DFT results

Zr5Ru6In (Immm) was studied in r2SCAN, where its number of electrons in occupied 4d states per Zr atom equals 2.9, its Zr 4d-band center vs. E_F (occupied states) equals -2.70 eV, its number of electrons in occupied 4d states per Ru atom equals 7.4, its Ru 4d-band center vs. E_F (occupied states) equals -2.38 eV, its number of electrons in occupied 5s states per In atom equals 1.1 and its In 5s-band center vs. E_F (occupied states) equals -6.60 eV.